DFT results

Formula	Symmetry	System	Functional	Remark	Result
WTaAs$_{2}$	Amm2, #38	-	HSE06	doubtful: it includes the strain energy of another functional's geometry	WAs–TaAs mixing energy (Cmcm endmembers as reference) 9.291 meV per atom
GaIn$_{5}$P$_{3}$As$_{3}$	Pmm2, #25	-	HSE06	-	computed max. energy gap near E$_{F}$ 0.872 eV; computed ε(lowest unoccupied) − ε(highest occupied) 0.872 eV
Cu$_{4}$CaP$_{2}$(001)	P4$_{2}$/mnm, #136	3.7 Å thick	HSE06	-	computed direct band gap 1.269 eV
c-Zr$_{3}$N$_{4}$	-	manganese at the zirconium position (MnZr), on 1 of 12 sublattice sites	rSCAN	doubtful: it includes the strain energy of another functional's geometry	energy of substitution 4.87 eV
CuAu$_{6}$Pd	P4/mmm, #123	neutral gold vacancy (VAu) (next to 8 Au and 4 Pd), supercell of 32 atoms	LDA	-	DOS near E$_{F}$ (about ±0.4 eV) 0.328 states/eV per atom
Ru$_{2}$Si(001)	C2/m, #12	16.2 Å thick	GGA-PBEsol	-	electron work function 4.75 eV
Ga$_{5}$PtSc$_{3}$	P$\bar{6}$2m, #189	-	r²SCAN+SOC	-	DOS near E$_{F}$ (about ±0.2 eV) 0.225 states/eV per atom
Al$_{2}$CuAgSe$_{4}$(100)	I$\bar{4}$2m, #121	8.4 Å thick	HISS+SOC	-	valence band maximum below the vacuum level 6.49 eV